Computed values

Sn-doped InAlP2 (P-4m2, 6.25% of Al sites substituted, 6.8×10²⁰ cm⁻³), non-SOC calculation, ordered alloy host at its undoped r2SCAN lattice constants, periodic neutral impurity array
functional: LAK on r2SCAN geometries
remark: not checked against measurements
theoretical mean energy of the majority-spin Sn s level in the gap relative to the VBM: 2.00 eV
theoretical E_min − E_VBM of the majority-spin Sn s in-gap band: 1.87 eV
theoretical highest energy of the majority-spin Sn s-like gap state above the top of the valence band: 2.09 eV
occupation of the majority-spin Sn s level in the band gap: 100 %
Sn projection of the majority-spin Sn s-like in-gap band: 30 %